{"compound": "CdHgSSe", "space_group": "No. 156", "system": "-2.4% biaxial strain in the (0001) plane", "method": "Stillinger-Weber (force field)", "lowest ω_opt(Γ) (< 0 if imaginary) [cm-1]": 67.91}
{"compound": "Co2AuSn", "space_group": "P4/mmm", "system": "+1% biaxial strain in the (100) plane", "method": "PET-OMat-S (machine-learned potential)", "lowest ω_opt(Γ) (< 0 if imaginary) [cm-1]": 82.85}
{"compound": "Mo3Co4Sn2", "space_group": "No. 164", "method": "HSE06", "theoretical band gap [eV]": 0.00}
{"compound": "NaAg2GaCl6", "space_group": "R3", "method": "PBEsol", "lowest ω_opt(Γ) (< 0 if imaginary) [cm-1]": 36.61, "relative permittivity εr (electronic contribution, averaged over directions)": 3.877, "polarization-averaged long-wavelength refractive index": 1.969}